Task: estimate the PBEsol result for Cl diffusion along the Σ13 (431)[-111] symmetric tilt grain boundary in fcc Cu (remark: the same calculation in r2SCAN missed its lab check).
Answer: segregation energy from its most stable site in bulk Cu (negative if bound) -1.12 eV